Calculated properties

AcAs (Fm-3m) | strained cells' levels (r²SCAN, without spin-orbit coupling) | holes' deformation potential: 2.8 eV
Sc₂SeS₂ (Immm) | r²SCAN+rVV10 | formation energy: -2.12 eV per atom